CrNTi (P4/nmm, No. 129) was studied in rMS-RPBEl, where its computed E_gap equals 0.00 eV. Within MACE-MPA-0 (machine-learned potential), Cu7O12Sc (Im-3, No. 204) is found to have a B0 of 180 GPa. AlLiPdZr (P-43m, No. 215) was studied in LDA, where its electronic DOS in a window of about ±0.4 eV centered on the Fermi energy equals 0.311 states/eV per atom. manganese gallium selenide (MnGa2Se4) (I-4, No. 82) (+1% uniaxial deformation along [001], cell otherwise fixed) was studied in HSE06, where its average nearest-neighbor distance ⟨dNN⟩ equals 2.448 Å, its shortest Ga–neighbor distance in the first coordination shell equals 2.426 Å and its longest Ga–X distance (X = first-shell neighbor) equals 2.427 Å. Within PBEsol, Cl6MoNi (R-3, No. 148) is found to have a c33 of 94.46 GPa, a c44 of 33.41 GPa, a max. atomic spin moment ms of 1.150 μ_B, a ν_VRH of 0.200, a polycrystalline longitudinal sound velocity of 4.492 km/s and a S-wave velocity of the polycrystalline material of 2.750 km/s. B3C2Gd2 (Cmmm, No. 65) (under uniaxial strain of -0.75% in the [001] direction) was studied in PBEsol, where its a-axis lattice constant equals 3.395 Å, its lattice parameter b equals 13.65 Å, its lattice parameter c equals 3.638 Å, its calculated density equals 7.309 g cm⁻³, its average nearest-neighbor distance ⟨dNN⟩ equals 1.775 Å and its shortest C–neighbor distance in the first coordination shell equals 1.441 Å. Bi2CoFeO8 (Cmmm, No. 65) (under an applied pressure of 1.5 GPa) was studied in PBEsol, where its magnetization M equals 0.31 Bohr magnetons per atom. Within CAM-B3LYP, S2Se2Te2W3 (P3m1, No. 156) (under an applied pressure of 1 GPa) is found to have a computed E_gap of 3.40 eV.